DFT-r2SCAN predicts that cubic Pt2Ge [Fm-3m] has a hyperbolic window width ΔE of 0.00 eV, a C* (CIE L*C*h) of 11, a lightness in CIE L*a*b* colour space of 81, a redness (a*) of -5, a color coordinate b* of 10 and a lowest principal plasma energy of 6.31 eV.

DFT-r2SCAN gives VMo2SiC [Cmcm] a hyperbolic window width ΔE of 0.00 eV, a C* (CIE L*C*h) of 1, a lightness in CIE L*a*b* colour space of 79, a redness (a*) of 0.00, a color coordinate b* of -1 and a lowest principal plasma energy of 3.68 eV.

DFT-r2SCAN predicts that orthorhombic Ga3PdSr [Cmcm] has a hyperbolic window width ΔE of 0.00 eV, a C* (CIE L*C*h) of 11, a lightness in CIE L*a*b* colour space of 82, a redness (a*) of -1, a color coordinate b* of 11 and a lowest principal plasma energy of 3.66 eV.

DFT-r2SCAN predicts that hexagonal Ni12Lu2P7 [P-6] has a hyperbolic window width ΔE of 0.00 eV, a C* (CIE L*C*h) of 6, a lightness in CIE L*a*b* colour space of 73, a redness (a*) of 1, a color coordinate b* of 6 and a lowest principal plasma energy of 1.20 eV.

DFT-r2SCAN predicts that tetragonal PbCa [P4/mmm] has a hyperbolic window width ΔE of 0.06 eV, a C* (CIE L*C*h) of 28, a lightness in CIE L*a*b* colour space of 83, a redness (a*) of 2, a color coordinate b* of 27 and a lowest principal plasma energy of 3.31 eV.

DFT-r2SCAN gives orthorhombic Nb16Ba3O23 [Cmmm] a hyperbolic window width ΔE of 0.00 eV, a C* (CIE L*C*h) of 7, a lightness in CIE L*a*b* colour space of 69, a redness (a*) of 1, a color coordinate b* of 7 and a lowest principal plasma energy of 1.19 eV.

r2SCAN+rVV10 gives rhombohedral TiHf2C2Cl2 [R-3m] a hyperbolic window width ΔE of 1.08 eV, a C* (CIE L*C*h) of 3, a lightness in CIE L*a*b* colour space of 60, a redness (a*) of 0.00, a color coordinate b* of 3 and a lowest principal plasma energy of 0.45 eV.

DFT-r2SCAN predicts that tetragonal Pd2ScCa [P4/mmm] has a hyperbolic window width ΔE of 0.00 eV, a C* (CIE L*C*h) of 14, a lightness in CIE L*a*b* colour space of 78, a redness (a*) of 7, a color coordinate b* of 13 and a lowest principal plasma energy of 5.54 eV.

DFT-r2SCAN gives cubic MoPbO3 a hyperbolic window width ΔE of 0.72 eV, a C* (CIE L*C*h) of 21, a lightness in CIE L*a*b* colour space of 62, a redness (a*) of 0.00, a color coordinate b* of 21 and a lowest principal plasma energy of 1.99 eV.

DFT-r2SCAN gives InZr2C MAX phase [P63/mmc] a hyperbolic window width ΔE of 0.00 eV, a C* (CIE L*C*h) of 5, a lightness in CIE L*a*b* colour space of 76, a redness (a*) of -3, a color coordinate b* of 4 and a lowest principal plasma energy of 1.79 eV.

r2SCAN+rVV10 predicts that cubic CdZr2Te [Fm-3m] has a hyperbolic window width ΔE of 0.00 eV, a C* (CIE L*C*h) of 10, a lightness in CIE L*a*b* colour space of 85, a redness (a*) of 4, a color coordinate b* of 9 and a lowest principal plasma energy of 4.23 eV.

r2SCAN+rVV10 gives orthorhombic InCaSrN [Pmmn] a hyperbolic window width ΔE of 1.10 eV, a C* (CIE L*C*h) of 4, a lightness in CIE L*a*b* colour space of 70, a redness (a*) of 4, a color coordinate b* of -2 and a lowest principal plasma energy of 0.51 eV.